N12 predicts that $\mathrm{Pb_{Mn}}$ in B2 PdMn in Pm$\bar{3}$m, no. 221 (site fraction 1/16) has an average DOS within approximately ±0.4 eV of the Fermi level of 0.724 states/eV per atom, a spin polarisation in the vicinity of the Fermi level of -2.90 %, a net magnetic moment of the simulation cell (spin only) of 3.759 Bohr magnetons and a maximum site-projected spin moment of 3.696 Bohr magnetons.

optB88-vdW gives neutral $\mathrm{Te_{Cr}}$ in Cr$_2$MnTeO$_8$ in Cmmm, no. 65 (24-atom supercell) (remark: not the ground state) an average DOS within approximately ±0.4 eV of the Fermi level of 0.301 states/eV per atom, a spin polarisation in the vicinity of the Fermi level of 42.00 %, a net magnetic moment of the simulation cell (spin only) of 12.2 Bohr magnetons and a maximum site-projected spin moment of 2.534 Bohr magnetons.

r²SCAN predicts that PdMnTe$_4$ in P2/m, no. 10 has an average DOS within approximately ±0.4 eV of the Fermi level of 0.451 states/eV per atom, a spin polarisation in the vicinity of the Fermi level of 7.43 % and a maximum site-projected spin moment of 3.340 Bohr magnetons.

GGA-PBEsol predicts that Co$_2$C (dicobalt carbide) in Pnnm, no. 58 has an average DOS within approximately ±0.4 eV of the Fermi level of 1.029 states/eV per atom.

LDA gives Br substituting for N in MoN in P3m1 (1 in 18) an average DOS within approximately ±0.4 eV of the Fermi level of 0.563 states/eV per atom.

LDA predicts that neutral $\mathrm{V_{Hf}}$ in NiPt$_2$HfSi$_4$ in Pm, no. 6 (32-atom supercell) has an average DOS within approximately ±0.4 eV of the Fermi level of 0.357 states/eV per atom.

optPBE-vdW gives $\mathrm{Si_{Al}}$ in AlTi$_7$ in Fm$\bar{3}$m, no. 225 (site fraction 1/4) an average DOS within approximately ±0.4 eV of the Fermi level of 1.494 states/eV per atom.

r²SCAN gives V substituting for Sn in A15 Nb3Sn in Pm-3n (1 in 8) an average DOS within approximately ±0.4 eV of the Fermi level of 1.011 states/eV per atom.

r²SCAN gives Sn substituting for Al (site 1 of 3) in La2PdCu3Al4 in P-4m2 (1 in 16) an average DOS within approximately ±0.4 eV of the Fermi level of 0.594 states/eV per atom.

N12 gives Ba2Au4Ga3Sb in P-4m2 an average DOS within approximately ±0.4 eV of the Fermi level of 0.509 states/eV per atom.

r2SCAN+SOC predicts that Nb$_7$HfC$_6$Si$_2$ in P3m1, no. 156 has an average DOS within approximately ±0.4 eV of the Fermi level of 0.390 states/eV per atom.

GGA-PBEsol predicts that a neutral V vacancy in V3Ag2SbS6 in P-62m (36-atom cell) has an average DOS within approximately ±0.4 eV of the Fermi level of 0.490 states/eV per atom.

r2SCAN+rVV10 predicts that Sn$_7$Rh$_5$ in I4mm, no. 107 has an average DOS within approximately ±0.4 eV of the Fermi level of 0.383 states/eV per atom.

r2SCAN+rVV10 gives neutral $\mathrm{Y_{i}}$ in NiIrY$_2$B$_2$N$_2$ in P$\bar{4}$m2, no. 115 (32-atom supercell) an average DOS within approximately ±0.4 eV of the Fermi level of 0.285 states/eV per atom.

revTPSS gives HfTi7C4N4 in R3m an average DOS within approximately ±0.4 eV of the Fermi level of 0.291 states/eV per atom.

GGA-PBEsol gives Zn$_3$Mg$_6$Sr$_2$ in P$\bar{6}$2m, no. 189 an average DOS within approximately ±0.4 eV of the Fermi level of 0.596 states/eV per atom.

r²SCAN gives neutral $\mathrm{V_{Al}}$ in AlZn$_2$Pt in P6$_3$/mmc, no. 194 (32-atom supercell) an average DOS within approximately ±0.4 eV of the Fermi level of 0.254 states/eV per atom.

GGA-PBEsol predicts that neutral $\mathrm{V_{Ca}}$ (site 2 of 2) in Al$_4$Pd$_4$Ca$_3$ in I$\bar{4}$2m, no. 121 (33-atom supercell) has an average DOS within approximately ±0.4 eV of the Fermi level of 0.479 states/eV per atom.

HSE06 gives NiZr$_3$Hf$_3$Sb$_2$ in P31m, no. 157 an average DOS within approximately ±0.4 eV of the Fermi level of 0.483 states/eV per atom.

BEEF-vdW predicts that NbCu2 in P63/mmc has an average DOS within approximately ±0.4 eV of the Fermi level of 1.094 states/eV per atom.

HSE06 predicts that neutral $\mathrm{Ni_{Si}}$ in Ni$_4$Ca$_3$Si$_4$ in I$\bar{4}$3m, no. 217 (33-atom supercell) (remark: doubtful: the average over energy may be far from the value at the Fermi level itself, and can even change the other way) has an average DOS within approximately ±0.4 eV of the Fermi level of 0.431 states/eV per atom.

r²SCAN predicts that $\mathrm{Ag_{Cu}}$ (next to 10 Cu and 2 Rh) in Cu$_8$Rh in I4/mmm, no. 139 (site fraction 1/24) has an average DOS within approximately ±0.4 eV of the Fermi level of 0.440 states/eV per atom.

r²SCAN predicts that $\mathrm{Si_{C}}$ in delta-tungsten carbide (25% Si-doped) has an average DOS within approximately ±0.4 eV of the Fermi level of 0.230 states/eV per atom.

rVV10 predicts that MoZrGe in Pnma, no. 62 has an average DOS within approximately ±0.4 eV of the Fermi level of 0.492 states/eV per atom.

LDA predicts that Pt$_5$Mn in C2/m, no. 12 has an average DOS within approximately ±0.4 eV of the Fermi level of 1.084 states/eV per atom and a maximum site-projected spin moment of 3.496 Bohr magnetons.

GGA-PBEsol predicts that Cu2Pd8Pt in C2/m has an average DOS within approximately ±0.4 eV of the Fermi level of 1.357 states/eV per atom.

GGA-PBEsol predicts that Nb$_{11}$Ti in P2/m, no. 10 has an average DOS within approximately ±0.4 eV of the Fermi level of 1.434 states/eV per atom.

vdW-DF2 gives neutral $\mathrm{In_{Ga}}$ (next to 4 N) in Ga$_3$In$_3$N$_4$As$_2$ in Cm, no. 8 (36-atom supercell) an average DOS within approximately ±0.4 eV of the Fermi level of 0.083 states/eV per atom.

GGA-PBEsol gives a neutral V vacancy (site 1 of 2) in V2W3N5 in Cm (30-atom cell) an average DOS within approximately ±0.4 eV of the Fermi level of 0.345 states/eV per atom.

GGA-PBEsol predicts that Mo$_6$Ti$_2$CN$_3$ in C2, no. 5 has an average DOS within approximately ±0.4 eV of the Fermi level of 0.478 states/eV per atom.

GGA-PBEsol gives GaNiPt in P$\bar{1}$, no. 2 an average DOS within approximately ±0.4 eV of the Fermi level of 0.524 states/eV per atom.

vdW-DF3-opt1 gives a neutral In vacancy in Sc4Ru3In in P4/mmm (32-atom cell) an average DOS within approximately ±0.4 eV of the Fermi level of 0.578 states/eV per atom.